Computed values

Within optB88-vdW//rev-vdW-DF2, the reaction CO* → C* + O* on Si-terminated PtSi(011) (axes b < a < c) (remark: the same calculation in rev-vdW-DF2 missed its lab check; the surface itself rearranges; a much lower path may exist) is found to have a forward barrier Ea,fwd, referenced to the adsorbed reactant of 2.19 eV and an ETS relative to the gas-phase reactant of 1.58 eV.